crystal; symmetry; system; method; remark; result
Fe-Ni-Zn compound Fe2Ni3Zn; P4/mmm, no. 123; platinum replacing nickel (site 2 of 4), 16.7% Pt; r²SCAN; -; "DOS within ~0.4 eV of EF 0.576 states/eV per atom; degree of spin polarisation around EF -46.92 %; net spin magnetisation per cell 14.32 μ_B; maximum local spin moment 3.028 μ_B"
Fe-Al compound FeAl6; Cmcm, no. 63; neutral iron vacancy, 28-atom cell; GGA-PBEsol; -; DOS within ~0.4 eV of EF 0.415 states/eV per atom
NbWS2Se2; P-6m2; neutral W vacancy, 24-atom cell; GFN1-xTB (tight binding); doubtful: it relaxed to a cell whose proportions differ from the given one's by over 8%; DOS within ~0.4 eV of EF 0.831 states/eV per atom
zirconium titanium nitride Zr2Ti3N5; R-3m, no. 166; tin replacing titanium (site 1 of 2), 1 in 12; GGA-PBEsol; -; DOS within ~0.4 eV of EF 0.399 states/eV per atom
MoSe3TaTe; P3m1, no. 156; -; r2SCAN+rVV10; doubtful; DOS within ~0.4 eV of EF 0.407 states/eV per atom
tungsten molybdenum telluride W3MoTe8; Pm, no. 6; neutral tellurium vacancy (site 1 of 8), 24-atom cell; optB88-vdW; -; DOS within ~0.4 eV of EF 0.358 states/eV per atom
osbornite (NTi); -; bismuth replacing titanium, 1 in 16; GGA-PBEsol; -; DOS within ~0.4 eV of EF 0.379 states/eV per atom
Ru-Cu-Al compound RuCu2Al6; P-3m1, no. 164; iron replacing ruthenium, 1 in 4; WC; -; "DOS within ~0.4 eV of EF 0.426 states/eV per atom; degree of spin polarisation around EF -5.54 %; net spin magnetisation per cell 0.649 μ_B; maximum local spin moment 0.550 μ_B"
hafnium zirconium nitride Hf2Zr3N5; C2/m, no. 12; neutral nitrogen vacancy (site 3 of 3), 30-atom cell; revTPSS; -; DOS within ~0.4 eV of EF 0.333 states/eV per atom
Al4As3P; Pm-3m, no. 221; -; GGA-PBEsol; -; "DOS within ~0.4 eV of EF 0.352 states/eV per atom; arithmetic mean of the Voigt and Reuss shear moduli 31.97 GPa; E_Hill 86.09 GPa; mixing energy relative to AlAs and AlP in the Fm-3m structure 14.14 meV/atom; Poisson's ratio (Voigt–Reuss–Hill average) 0.346; speed of sound (longitudinal, polycrystalline) 5.627 km s⁻¹"
hexagonal close-packed Zn; -; (10-10)-oriented surface, 11.3 Å film; GGA-PBEsol; doubtful; DOS within ~0.4 eV of EF 0.257 states/eV per atom
ZrTiN2; R-3m; -; GGA-PBE; -; DOS within ~0.4 eV of EF 0.379 states/eV per atom
Ta7NbC2N2; Pm; -; r²SCAN; -; "DOS within ~0.4 eV of EF 0.365 states/eV per atom; mixing energy relative to Nb4CN and Ta4CN in the P21/m structure -9.924 meV/atom"
Pt4S3Se5; P3m1, no. 156; -; rev-vdW-DF2; doubtful; DOS within ~0.4 eV of EF 0.282 states/eV per atom
Bi4CdSi2Zn; I-4, no. 82; -; PW91; -; DOS within ~0.4 eV of EF 0.110 states/eV per atom
indium telluride In2Te3; Immm, no. 71; neutral tellurium vacancy (site 4 of 4), 30-atom cell; r²SCAN; -; DOS within ~0.4 eV of EF 0.397 states/eV per atom
Ti-Mo-Al compound Ti2MoAl; Fm-3m, no. 225; neutral molybdenum on the titanium site, 32-atom cell; GGA-PBEsol; -; DOS within ~0.4 eV of EF 0.661 states/eV per atom
Heusler Fe2SnTi; Fm-3m, no. 225; cobalt replacing iron, 12.5% Co; GGA-PBE; -; "DOS within ~0.4 eV of EF 0.423 states/eV per atom; net spin magnetisation per cell 0.908 μ_B; maximum local spin moment 0.731 μ_B"
barium niobium oxide BaNbO3; P63/mmc, no. 194; -; GGA-PBE; -; DOS within ~0.4 eV of EF 0.220 states/eV per atom
Ca-Zn-Cu compound CaZnCu4; Cmmm, no. 65; -; vdW-DF-cx; -; DOS within ~0.4 eV of EF 0.410 states/eV per atom
Ni5Zn2Al3; P4/mmm; Fe substituting for Ni (next to 8 Zn), 20% Fe; LDA; -; "DOS within ~0.4 eV of EF 0.580 states/eV per atom; degree of spin polarisation around EF -19.78 %; net spin magnetisation per cell 2.2 μ_B; maximum local spin moment 2.382 μ_B"
Hf3Zr2N5; C2/m; -; GGA-PBEsol; -; DOS within ~0.4 eV of EF 0.308 states/eV per atom
AsSiTa; P4/nmm, no. 129; germanium replacing silicon, 1 in 8; AM05; -; DOS within ~0.4 eV of EF 0.242 states/eV per atom
Fe-Pd-Cu-Al compound FePd3Cu3Al; P-4m2, no. 115; gallium replacing copper (next to 4 Al, 4 Cu and 4 Pd), 16.7% Ga; GGA-PBEsol; -; "DOS within ~0.4 eV of EF 0.633 states/eV per atom; degree of spin polarisation around EF -53.40 %; net spin magnetisation per cell 6.843 μ_B; maximum local spin moment 3.060 μ_B"
HfZrV2H8; R-3m; -; LAK; -; "DOS within ~0.4 eV of EF 0.306 states/eV per atom; degree of spin polarisation around EF 24.51 %"
1T-Se2Ti; -; neutral native selenium interstitial, 27-atom cell; PBE+D3(BJ); -; DOS within ~0.4 eV of EF 0.416 states/eV per atom
Hf5TiN6; P-3m1; C substituting for N (site 2 of 3), 4.17% C; RPBE; -; DOS within ~0.4 eV of EF 0.327 states/eV per atom
VWCrN3; P3m1; C substituting for N (next to 3 Cr and 3 W), 8.33% C; optB88-vdW; -; DOS within ~0.4 eV of EF 0.628 states/eV per atom
Pt3SSe4Te; Cm, no. 8; neutral platinum vacancy (next to 1 S, 3 Se and 2 Te), 27-atom cell; r2SCAN+D3(BJ); doubtful: the cell, or its vacuum, may be too small for this result; DOS within ~0.4 eV of EF 0.171 states/eV per atom
Ni2Si; Pnma; -; r²SCAN; -; DOS within ~0.4 eV of EF 0.399 states/eV per atom
B1 CZr; -; -; GGA-PBE; -; DOS within ~0.4 eV of EF 0.156 states/eV per atom
Co3NiSi8; Pm-3m; neutral Si-on-Co antisite, 24-atom cell; r²SCAN; -; DOS within ~0.4 eV of EF 0.220 states/eV per atom